We ran PW91 on MgO2Zn (P3m1) (-1% (0001) biaxial strain) and found that its mean electron effective mass is 0.26 electron masses.
We ran WC on GeO2Pb (P4/nmm) and found that its mean electron effective mass is 0.32 electron masses.
We ran GGA-PBEsol on MgCdZnO3 (Cm) and found that its mean electron effective mass is 0.18 electron masses.
We ran GGA-PBE on Cd3MgS6Zn2 (P3m1) and found that its mean electron effective mass is 0.16 electron masses.
When CdPbSSe (R3m) is calculated with GGA-PBE, the mean electron effective mass is 0.22 electron masses.
We ran GGA-PBE on CsReS4 (I41/amd) and found that its mean electron effective mass is 0.95 electron masses.
We ran GLLB-SC on rutile-type calcium dichloride and found that its mean electron effective mass is 0.48 electron masses.
When InGaAl2P4 (R3m) is calculated with GGA-PBEsol, the mean electron effective mass is 0.37 electron masses.
We ran r²SCAN on PX-phase lead(II) titanate and found that its mean electron effective mass is 1.07 electron masses.
We ran GGA-PBE on SeTe3W2 (P-6m2) (P3m1 ordering, 0% unlike pairs) (remark: doubtful: the gap is so narrow that the bands may be inverted) and found that its mean electron effective mass is 0.46 electron masses.
When zinc-blende boron nitride (at p = 1.5 GPa) is calculated with revPBE, the mean electron effective mass is 0.39 electron masses.
When AlAsIn3P3 (Aem2) (uniaxial strain ∥ [010]: -0.5%) is calculated with GGA-PBEsol, the mean electron effective mass is 0.07 electron masses.
We ran GGA-PBE on GeMg2O6Sn (Cc) and found that its mean electron effective mass is 0.35 electron masses.
We ran GGA-PBE on O6Si2Sn (C2) and found that its mean electron effective mass is 0.57 electron masses.
We ran GGA-PBE on a sheet of SnZnTe2 (-1.5% biaxial strain in its plane) and found that its mean electron effective mass is 0.33 electron masses.
We ran TASK on cubic perovskite lead(II) zirconate and found that its mean electron effective mass is 0.33 electron masses.